Simulation summary

* pristine (0001) facet of hexagonal-phase La2O3, C atom (bonded to O and 2 C, and to O of the surface) of intact adsorbed hexafluoroacetylacetone (enol), θ = 0.83 nm⁻²: HSE06 ΔSCF on r2SCAN+rVV10 geometries (remark: not checked against measurements; a little less sure, as it converged slowly) core-level C 1s binding-energy shift (relative to C bonded to O and 2 C in gaseous Hhfac, 1.23, 1.43 and 1.54 Å from its heavy neighbours) -1.44 eV
* bare C54-TiSi2(001), C atom (bonded to O and Mo, and to 2 Si and Ti of the surface; one of 2 alike) of intact adsorbed Mo(CO)6, coverage 0.64 per nm²: PBEsol ΔSCF on r2SCAN+rVV10 geometries (remark: not checked against measurements; the thin slab distorts; the surface is metastable, as it has a lower form; at best metastable, as a reacted form is lower) core-level C 1s binding-energy shift (relative to C bonded to O and Mo in gaseous hexacarbonylmolybdenum, after adding the adsorbate-free surface's work function) -5.11 eV
* GaN(10-10), with one F on each top Ga and one H on each top N, C atom (in C8H25HfN4; bonded to 3 H and N; one of 8 alike) of reacted Hf(NMe2)4 (turned into C8H25HfN4 (with H from the slab, on F)), θ = 1.01 nm⁻²: r2SCAN ΔSCF on r2SCAN+rVV10 geometries (remark: not checked against measurements; other products may be lower) core-level C 1s binding-energy shift (relative to C bonded to 3 H and N in gaseous Hf(NMe2)4, a mean over 8 such atoms) 0.42 eV, initial-state part of the C 1s shift (relative to C bonded to 3 H and N in gaseous Hf(NMe2)4, a mean over 8 such atoms) 1.33 eV, final-state (screening) part of the C 1s shift (relative to C bonded to 3 H and N in gaseous Hf(NMe2)4, a mean over 8 such atoms) -0.91 eV
* clean Al(111), C atom (in C5H5Co; bonded to H, 2 C and Co; one of 5 alike) of the adsorbed product of the step Co(C5H5)(CO)* → Co(C5H5)* + CO* (earlier: CoCp(CO)2 dissociates at its bond to CO), θ = 0.91 nm⁻²: RPBE ΔSCF on r2SCAN+rVV10 geometries (remark: not checked against measurements; the product may have lower forms) core-level C 1s binding-energy shift (relative to C bonded to H, 2 C and Co in gaseous CoCp(CO)2, after adding the adsorbate-free surface's work function) -2.32 eV
* 4H-SiC, Os_Si, 4H polytype, charge 0, on the Si site with 4 C at 1.89 to 1.90 Å, atom: C with 3 Si at 1.88 Å and 1 Os at 1.99 Å, 2.0 Å from the defect: HSE06 ΔSCF on r2SCAN geometries (remark: such values missed their lab check) core-level C 1s binding-energy shift (relative to the same site in the perfect crystal) 0.11 eV, core-level C 1s binding-energy shift (relative to the mean over C's sites in the perfect crystal) 0.13 eV
* α-cristobalite SiO2(101) with 4.9 single silanols per nm², C atom (in a molecule with no bond to the surface; bonded to H, 2 C and Ir; C-C 1.43 Å, C-Ir 2.27 Å; one of 4 alike) of intact adsorbed (1,5-cyclooctadiene)(ethylcyclopentadienyl)iridium, coverage 0.61 per nm²: r2SCAN ΔSCF on r2SCAN+rVV10 geometries (remark: not checked against measurements) core-level C 1s binding-energy shift (relative to C bonded to H, 2 C and Ir in gaseous Ir(EtCp)(cod), a mean over 4 such atoms) 0.14 eV, initial-state part of the C 1s shift (relative to C bonded to H, 2 C and Ir in gaseous Ir(EtCp)(cod), a mean over 4 such atoms) 0.77 eV, final-state (screening) part of the C 1s shift (relative to C bonded to H, 2 C and Ir in gaseous Ir(EtCp)(cod), a mean over 4 such atoms) -0.63 eV
* bare Mo(110), C atom (bonded to 3 H and C; one of 8 alike) of intact adsorbed Hf(NEt2)4, coverage 0.65 per nm²: PBEsol ΔSCF on r2SCAN+rVV10 geometries (remark: not checked against measurements) core-level C 1s binding-energy shift (relative to C bonded to 3 H and C in gaseous Hf(NEt2)4, after adding the adsorbate-free surface's work function) -0.33 eV
* clean In0.5Ga0.5As(110), C atom (bonded to H and 2 O) of intact adsorbed HCOOH, θ = 0.69 nm⁻²: HSE06 ΔSCF on r2SCAN+rVV10 geometries (remark: not checked against measurements; the alloy is an ordered stand-in; less sure, as electrons probably drifted into a level that the hole pulls down) core-level C 1s binding-energy shift (relative to C bonded to H and 2 O in gaseous HCOOH) -2.20 eV